First-principles data

When Ti₃B₂O (Cmmm, orthorhombic) is calculated with PBE, the bulk elastic modulus is 214 GPa.
When Bi₄Ni₃Pr₃ (I-43d, cubic) is calculated with r2SCAN, the mass density is 9.87 g/cm3, the energy relative to the most stable decomposition products is 80 meV/atom and the electronic density of states at the Fermi level N(EF) is 0.74 per eV per atom.
We ran PBEsol on GaMgCe (P-62m, hexagonal) and found that its energy to promote an f electron to empty band states (Hubbard-I limit) is 1.7 eV.
We ran r2SCAN on WZnSr₂O₆ (P2₁/c, monoclinic) and found that its electronic contribution to the dielectric constant from r2SCAN is 4.40.
We ran PBE on Co2Pt2Zn (Immm) and found that its calculated bandgap energy is 0.0 eV.
We ran PBE on YTaO4 (I41/amd) and found that its net magnetic moment μ is 0.0 μB/atom.
When LiNbO3-type FeGaO3 (R3c) is calculated with r2SCAN, the mass density is 5.85 g/cm3, the energy relative to the most stable decomposition products is 41 meV/atom and the cohesive energy is 5.05 eV per atom. In experiments on FeGaO3 (orthorhombic, Pna21), the density is 5.53 g/cm³ (single crystal, X-ray density, Ga(2-x)Fe(x)O3 with x near 1, X-ray diffraction).
We ran PBE on Mn₂NaF₆ (P4₂/mnm, tetragonal) and found that its net magnetic moment μ is 1.0 μB/atom.